First-principles data

[r²SCAN+rVV10] α-cristobalite SiO2(101) with 4.9 single silanols per nm², reaction O-H* + YCp3 → O-Y(C5H5)2* + CpH (first ligand exchange), 1.63 nm² cell: d(H–C) at the TS (bond formed) = 1.34 angstrom, d(Y–O) at the TS (bond formed) = 2.28 angstrom, R(O-H) in the transition-state geometry, bond broken = 1.31 angstrom, TS bond length r(Y–C), shortest of 5 bonds broken in the reaction = 2.80 angstrom, TS bond length r(Y–C), longest of 5 bonds broken in the reaction = 2.94 angstrom, lower limit of the transition-state imaginary frequency = 1049 cm^-1